compound & space group & system & functional & electron affinity χ [eV] \\
\hline
monoclinic Y$_2$Bi$_2$O$_7$ & P2$_1$, no. 4 & (001) surface plane, outermost layer O, subsurface Bi, O and O, from the bulk band edges & HSE06 & 3.59 \\